DFT results

CuAgC$_8$P$_6$ (Cm, #8) by r²SCAN+D3(BJ) → ρ$_{calc}$ 2.500 g/cc, average distance from each atom to its closest neighbor 1.579 Å, lattice parameter a 12.89 Å, lattice parameter c 6.684 Å, lattice angle β of the conventional cell 120.1 deg, d$_{avg}$ (P site to first-shell neighbours) 1.569 Å